First-principles data

Task: estimate the DFT (r2SCAN) result for SrMg14MnO16 (Pmmm).
Answer: T_ord (mean field) 176 K and Curie-Weiss temperature θCW -171 K

Task: estimate the DFT (r2SCAN) result for Sr2ZnRhO6 (P21/c).
Answer: B/G 2.78, vl 5.98 km s⁻¹, transverse sound velocity 2.95 km s⁻¹, mean sound velocity vm 3.31 km s⁻¹, Debye characteristic temperature 428 K and amorphous limit of the lattice thermal conductivity 1.2 W/(m·K)

Task: estimate the DFT (r2SCAN) result for Ta8Nb3 (C2/m).
Answer: Ta-5d N(EF) per eV per Ta atom 1.04 and Nb-4d N(EF) per eV per Nb atom 1.10

Task: estimate the DFT (r2SCAN) result for SrIr6Ge3Si (P-6m2).
Answer: volume-normalised absorption cross-section of a small spherical particle in water over 400–700 nm 13 μm²/μm³ and volume-normalised absorption cross-section of a small spherical particle in water over 700–1350 nm 4.9 μm²/μm³

Task: estimate the r2SCAN+rVV10 result for RbNbOBr2Cl2 (C2).
Answer: cell volume per atom 26.3 Å^3/atom

Task: estimate the DFT (r2SCAN) result for YCo4Ge2 (P42/mnm).
Answer: mean combined spin moment of each Co atom and the polarization it induces 1.52 μ_B

Task: estimate the DFT (r2SCAN) result for TiMoC2 (R-3m).
Answer: real part of the dielectric function at 633 nm 1.0 and imaginary part of the dielectric function at 633 nm 14

Q: What does r2SCAN+rVV10 give for NbVS5 (P21/m)?
A: The avg. Bader vol. (Nb) is 11.6 Å3, the avg. Bader vol. (V) is 9.1 Å3 and the avg. Bader vol. (S) is 22.3 Å3.